Calculated properties

## AlH(CH3) adsorbed on Al/Sc-terminated Al3Sc(111) precovered with 2.5 Me-amd per nm², 2.03 nm² cell, Me-amd: N,N'-dimethylacetamidinate
optB88-vdW//rev-vdW-DF2 results
remark: the same calculation in rev-vdW-DF2 missed its lab check on clean surfaces; an adsorbed state may be short-lived; the clean surface's cell may differ in width
adsorption energy relative to that on the clean surface (positive = destabilized): 0.11 eV

## MoOCl3 adsorbed on Mo(110) precovered with 10.7 H per nm², 1.12 nm² cell
RPBE//rev-vdW-DF2 results
remark: the same calculation in rev-vdW-DF2 missed its lab check on clean surfaces; it may split as it lands; an adsorbed state may be short-lived
adsorption energy relative to that on the clean surface (positive = destabilized): 1.14 eV

## MeCp-precovered Ir(111) (1.9 ligands/nm²) with adsorbed H₂O, slab cell with a surface area of 1.61 nm²
RPBE//rev-vdW-DF2 results
remark: the same calculation in rev-vdW-DF2 missed its lab check on clean surfaces; the clean surface's cell may differ in width; it binds differently on the clean surface
adsorption energy relative to that on the clean surface (positive = destabilized): -0.04 eV

## Rh(CH₂CHCH₂)/RhAl(110) adsorption system (Al/Rh-terminated, 11.9 Al/nm² preadsorbed), slab cell with a surface area of 1.01 nm²
optB88-vdW//rev-vdW-DF2 results
remark: the same calculation in rev-vdW-DF2 missed its lab check on clean surfaces; it binds differently on the clean surface
adsorption energy relative to that on the clean surface (positive = destabilized): -2.17 eV

## Ru(acac)3 adsorbed on Ru(10-15) precovered with 5.9 Al per nm², 1.69 nm² cell, acac: acetylacetonate
r2SCAN+rVV10//rev-vdW-DF2 results
remark: the same calculation in rev-vdW-DF2 missed its lab check on clean surfaces; the clean surface was searched harder than the layer; it binds differently on the clean surface
adsorption energy relative to that on the clean surface (positive = destabilized): 3.15 eV

## SiBr₄ adsorbed on Si-terminated Mo₃Si(110) with 11.8 × 10¹⁴ atoms/cm² of predeposited Si, slab cell with a surface area of 1.35 nm²
optB88-vdW//rev-vdW-DF2 results
remark: the same calculation in rev-vdW-DF2 missed its lab check on clean surfaces; it binds differently on the clean surface
adsorption energy relative to that on the clean surface (positive = destabilized): 0.02 eV

## Ti(CH3)Cl3 adsorbed on Al-terminated γ-TiAl(110) precovered with 6.6 C2H5 per nm², slab cell with a surface area of 1.37 nm²
optB88-vdW//rev-vdW-DF2 results
remark: the same calculation in rev-vdW-DF2 missed its lab check on clean surfaces; the surface itself rearranges; an adsorbed state may be short-lived; may include a further rebuilding of the surface; it binds differently on the clean surface
adsorption energy relative to that on the clean surface (positive = destabilized): 1.74 eV

## RhCp(CO)2 adsorbed on Rh(211) precovered with 7.9 O per nm², slab cell with a surface area of 1.78 nm²
RPBE//rev-vdW-DF2 results
remark: the same calculation in rev-vdW-DF2 missed its lab check on clean surfaces; the layer rearranges into a higher form than its reference, and a lower one may exist; an adsorbate's ring lies on the surface, and has nearly left its metal; a bond is so stretched that an adsorbate may be little more than its pieces; it may split as it lands
adsorption energy relative to that on the clean surface (positive = destabilized): 3.01 eV

## TaF₅ on Si-terminated TaSi₂(10-12) with 7.9 Cl atoms per nm² preadsorbed, slab cell with a surface area of 1.53 nm²
RPBE//rev-vdW-DF2 results
remark: the same calculation in rev-vdW-DF2 missed its lab check on clean surfaces; the surface itself rearranges; the layer rearranges into a lower form than its reference; may include a further rebuilding of the surface; it binds differently on the clean surface
adsorption energy relative to that on the clean surface (positive = destabilized): 0.23 eV

## SiH₂Cl₂ adsorbed on an IrSi(011) slab (axes b < a < c), Si-terminated and precovered with 7.6 Si per nm², slab cell with a surface area of 1.57 nm²
optB88-vdW//rev-vdW-DF2 results
remark: the same calculation in rev-vdW-DF2 missed its lab check on clean surfaces; an adsorbed state may be short-lived
adsorption energy relative to that on the clean surface (positive = destabilized): -0.02 eV